formula  space group  method  remark  result
CrTi5N6  C2/m, #12  r²SCAN  not the ground state; doubtful  VRH shear modulus G 194.0 GPa; Hill-averaged Young's modulus 475.7 GPa; ν_VRH 0.226; longitudinal wave speed cL in a polycrystal 9.955 km s⁻¹; transverse acoustic velocity vT in polycrystalline form 5.923 km s⁻¹; θD^el 925.3 K
InSnRbCl6  P312, #149  PET-OMAD-S (machine-learned potential)  -  VRH shear modulus G 3.61 GPa; Hill-averaged Young's modulus 9.93 GPa; C11 24.95 GPa; C12 19.35 GPa; C13 9.90 GPa; C33 11.41 GPa
La2SrBaN2Se2  Pc, #7  PET-OMat-S (machine-learned potential)  -  VRH shear modulus G 20.21 GPa; Hill-averaged Young's modulus 51.88 GPa; highest zone-center phonon frequency of the computed cell 514.2 cm-1; ΔH_mix relative to BaLaNSe (Pca21) and SrLaNSe (Pca21) 10.59 meV per atom; ν_VRH 0.283; longitudinal wave speed cL in a polycrystal 3.699 km s⁻¹
Bi3TeSe3  P21/m  MACE-MPA-0 (machine-learned potential)  doubtful: it relaxed to a cell whose proportions differ from the given one's by over 8%  VRH shear modulus G 11.80 GPa; Hill-averaged Young's modulus 30.97 GPa; ν_VRH 0.312; longitudinal wave speed cL in a polycrystal 2.490 km s⁻¹; transverse acoustic velocity vT in polycrystalline form 1.302 km s⁻¹; θD^el 134.2 K
Cs2YbCl4  I4/mmm  r²SCAN  -  VRH shear modulus G 10.21 GPa; Hill-averaged Young's modulus 26.54 GPa; C11 51.97 GPa; C12 7.93 GPa; C13 9.57 GPa; C33 41.61 GPa
Ni8Sb  I4/mmm, #139  PET-OMat-S (machine-learned potential)  -  VRH shear modulus G 63.05 GPa; Hill-averaged Young's modulus 169.9 GPa; C11 299.4 GPa; C12 101.7 GPa; C13 155.0 GPa; C33 247.0 GPa
ZnBeS2  Cm, #8  r²SCAN  -  VRH shear modulus G 47.38 GPa; Hill-averaged Young's modulus 120.5 GPa; ν_VRH 0.272; longitudinal wave speed cL in a polycrystal 6.676 km s⁻¹; transverse acoustic velocity vT in polycrystalline form 3.738 km s⁻¹; θD^el 482.1 K
AlCo2Ti2  P4/mbm, #127  EAM (force field)  doubtful: it relaxed to a cell whose proportions differ from the given one's by over 8%  VRH shear modulus G 24.45 GPa; Hill-averaged Young's modulus 67.92 GPa; C11 108.8 GPa; C12 95.50 GPa; C13 94.99 GPa; C33 134.7 GPa